Simulation summary

GeHf (P63/mmc), from an initial WZ structure; r2SCAN; mass density 8.523 g cm⁻³; nearest-neighbor distance averaged over all atoms 2.655 Å; lattice parameter along the a axis 4.613 Å; c 5.309 Å; minimum distance from Hf to any other atom 2.655 Å
GaSnZn (Fmmm); PBEsol (remark: without LO-TO splitting); ω_max(Γ) 217 cm⁻¹
Cd5S3Se2 (I-4m2), -2% uniaxial strain along [001]; HSE06; lattice parameter along the a axis 4.271 Å; c 29.32 Å; mass density 5.068 g cm⁻³; nearest-neighbor distance averaged over all atoms 2.582 Å; shortest Cd nearest-neighbour distance 2.555 Å; longest Cd–X distance (X = first-shell neighbor) 2.643 Å
Cl6MoTl2 (Fm-3m); LDA; magnetic moment per atom 0.2 μB per atom
O8Sc4Ti (C2/m), -1.5% (010) biaxial strain; PBEsol (remark: without LO-TO splitting); ω_max(Γ) 712 cm⁻¹
AlBaMgPt2 (I-4m2); HSE06; lowest Γ-point phonon frequency excluding acoustic modes (imaginary reported as negative) 83.90 cm⁻¹
Bi2CrInO6 (R3); HSE06 (remark: without LO-TO splitting); ω_max(Γ) 680 cm⁻¹
AuCu5In2 (I4/mmm), at the lattice parameters of Pd5AuIn2; r2SCAN; nearest-neighbor distance averaged over all atoms 2.824 Å; average nearest-neighbor distance at the 12-coordinate Cu site 2.849 Å
CaSnSr (Pnma); CAM-B3LYP+SOC; highest zone-center phonon frequency of the computed cell 194.3 cm⁻¹
MoSnW (I4/mmm), -1% (001) biaxial strain; r2SCAN; theoretical band gap 0.0 eV
BiIn2O6Sb (Pmn21); HSE06; CBM effective mass 0.65 mₑ
AsAu2PSe8 (C2); PBEsol; harmonic average of the effective mass of holes over crystal directions 0.525 mₑ